## C4H6N2S2Pb in Pmmn
r2SCAN+D3(BJ) results
ΔHf: 0.01 eV atom⁻¹

## Bi2Sb2Se3Te3 in R3m
r2SCAN+rVV10 results
ΔHf: -0.27 eV atom⁻¹

## Ag4TeO4S in P213, pressure: 5 GPa
HSE06 results
calculated E_gap: 2.08 eV

## Ag2ZnSiS2Se2 in C2
r2SCAN results
atomic volume: 22.3 Å3/atom

## Ga4PAsSb2 in Amm2, pressure: 1.5 GPa
WC results
atomic volume: 24.7 Å3/atom

## MAX-phase Mo2GaC, uniaxially strained by +1.5% along [11-20], zero transverse strain
PET-MAD-S 1.6 (machine-learned potential) results
strain energy Es: 2.319 meV/atom
stress along the uniaxial loading direction (positive for tension): 3.754 GPa

## Mn2PdNiSb2 in R3m, -1% biaxial strain parallel to (0001)
LDA results
net magnetization: 1.33 μB per atom

## SnSe, isolated sheet, both in-plane lattice constants changed by +3%
r2SCAN results
remark: doubtful: it relaxed to a cell whose proportions differ from the given one's by over 8%
lowest zone-center optical phonon frequency (negative if imaginary): 57.54 cm⁻¹

## Ag2ZnSnSe3Te in Cm
HSE06 results
ΔHf: -0.42 eV atom⁻¹

## ZrTi3Bi2P2 in P3m1
LDA results
calculated E_gap: 0.00 eV

## Mn4N in Pm-3m, +0.8% uniaxial deformation along [111]
HSE06 results
net magnetization: 3.07 μB per atom
observed: unstrained Mn4N (Pm-3m): saturation moment per atom = 0.24 μB (net moment per unit cell of Mn4N)

## Hf3Zr3RuSb2 in P-62m
PBEsol+DMFT results
highest long-lived on-site d-electron moment in the paramagnetic (PM) phase: 0.055 μ_B
highest instantaneous on-site magnetic moment of the d electrons: 1.500 μ_B
quasiparticle mass enhancement factor m*/mb: 1.016

## Ti5Ru3Ga2 in P3m1
rev-vdW-DF2 results
remark: doubtful: it includes the strain energy of another functional's geometry
ΔHf: -0.22 eV atom⁻¹

## CsScCdF6 in P312
SevenNet-0 (machine-learned potential) results
lowest zone-center optical phonon frequency (negative if imaginary): 57.11 cm⁻¹

## RbBiSTe in R3m
WC results
electron effective mass m*: 0.16 m_0

## LaInMgTeSe2 in Pm
PET-OMAD-S (machine-learned potential) results
ΔHf: -1.09 eV atom⁻¹